Rb$_3$SI (space group Pnma, orthorhombic) | r2SCAN+rVV10 | Bader volume averaged over Rb sites: 31.2 Å^3 | Bader volume averaged over S sites: 46.9 Å^3 | Bader volume averaged over I sites: 62.0 Å^3
bismuth chromite (space group R3c, rhombohedral) | r2SCAN+U | Bader volume averaged over Bi sites: 17.1 Å^3 | Bader volume averaged over Cr sites: 7.6 Å^3 | Bader volume averaged over O sites: 11.7 Å^3
ordered TlSe$_{0.5}$S$_{0.5}$ (space group Fmmm, orthorhombic) | r2SCAN+rVV10 | Bader volume averaged over Tl sites: 25.1 Å^3 | Bader volume averaged over Se sites: 30.1 Å^3 | Bader volume averaged over S sites: 28.2 Å^3
LiUO$_2$(PO$_4$)·4H$_2$O (space group P4/n, tetragonal) | r2SCAN+rVV10 | Bader volume averaged over Li sites: 3.1 Å^3 | Bader volume averaged over U sites: 15.1 Å^3 | Bader volume averaged over H sites: 1.8 Å^3 | Bader volume averaged over P sites: 2.8 Å^3 | Bader volume averaged over O sites: 17.7 Å^3
CoNiSb$_4$ (space group P2/m, monoclinic) | DFT (r2SCAN) | Bader volume averaged over Co sites: 13.5 Å^3 | Bader volume averaged over Ni sites: 14.0 Å^3 | Bader volume averaged over Sb sites: 24.1 Å^3
MgMnRhCu (space group I$\bar{4}$m2, tetragonal) | DFT (r2SCAN) | Bader volume averaged over Mg sites: 5.2 Å^3 | Bader volume averaged over Mn sites: 12.7 Å^3 | Bader volume averaged over Rh sites: 22.6 Å^3 | Bader volume averaged over Cu sites: 16.0 Å^3
Bi$_6$HfO$_8$(PO$_4$)$_2$ (space group C2, monoclinic) | DFT (r2SCAN) | Bader volume averaged over Bi sites: 18.9 Å^3 | Bader volume averaged over Hf sites: 9.9 Å^3 | Bader volume averaged over P sites: 2.9 Å^3 | Bader volume averaged over O sites: 14.2 Å^3
InSnTe$_3$ (space group C2/m, monoclinic) | r2SCAN+rVV10 | Bader volume averaged over In sites: 20.8 Å^3 | Bader volume averaged over Sn sites: 22.7 Å^3 | Bader volume averaged over Te sites: 39.8 Å^3
Ni$_9$CuGe$_2$ (space group P4/mmm, tetragonal) | DFT (r2SCAN) | Bader volume averaged over Ni sites: 10.7 Å^3 | Bader volume averaged over Cu sites: 10.6 Å^3 | Bader volume averaged over Ge sites: 12.3 Å^3
C$_6$H$_{14}$Cl$_2$N$_2$O$_2$Pt (space group Pc, monoclinic) | r2SCAN+rVV10 | Bader volume averaged over N sites: 10.3 Å^3 | Bader volume averaged over H sites: 5.7 Å^3 | Bader volume averaged over Pt sites: 21.3 Å^3 | Bader volume averaged over C sites: 9.1 Å^3 | Bader volume averaged over O sites: 15.9 Å^3 | Bader volume averaged over Cl sites: 29.5 Å^3
BiAuTe2 (space group R-3m) | r2SCAN+rVV10 | Bader volume averaged over Bi sites: 26.9 Å^3 | Bader volume averaged over Au sites: 42.9 Å^3 | Bader volume averaged over Te sites: 41.5 Å^3
CaAgAu2 (space group Cmcm) | DFT (r2SCAN) | Bader volume averaged over Ca sites: 12.3 Å^3 | Bader volume averaged over Ag sites: 19.4 Å^3 | Bader volume averaged over Au sites: 24.6 Å^3
ZrNbB$_4$ (space group P6/mmm, hexagonal) | DFT (r2SCAN) | Bader volume averaged over Zr sites: 11.7 Å^3 | Bader volume averaged over Nb sites: 11.5 Å^3 | Bader volume averaged over B sites: 8.8 Å^3
Sc$_5$PSe$_5$ (space group C2/m, monoclinic) | DFT (r2SCAN) | Bader volume averaged over Sc sites: 10.9 Å^3 | Bader volume averaged over P sites: 28.4 Å^3 | Bader volume averaged over Se sites: 30.8 Å^3
NpNiAsN (space group P4/nmm, tetragonal) | DFT (r2SCAN) | Bader volume averaged over Np sites: 17.8 Å^3 | Bader volume averaged over Ni sites: 12.6 Å^3 | Bader volume averaged over As sites: 20.2 Å^3 | Bader volume averaged over N sites: 11.5 Å^3
YIr$_2$Ga$_2$ (space group I4/mmm, tetragonal) | DFT (r2SCAN) | Bader volume averaged over Y sites: 15.0 Å^3 | Bader volume averaged over Ir sites: 24.4 Å^3 | Bader volume averaged over Ga sites: 13.4 Å^3